First-principles data

## low-density non-crystalline SiO$_{2}$, one CO molecule, bottleneck geometry for a single cell: centre to nearest atom of the empty glass 2.6 Å, ring composition 9 Si and 9 O, shortest guest–glass separation C···O 2.75 Å
rev-vdW-DF2 on r2SCAN+rVV10 geometries results
remark: not checked against measurements; the glass is a bond-switching model
bottleneck energy of the easiest permeation path through the glass, relative to the permeant in vacuum: -0.02 eV
diffusion barrier (highest point on the lowest-barrier path through the glass, relative to the lowest-energy site): 0.24 eV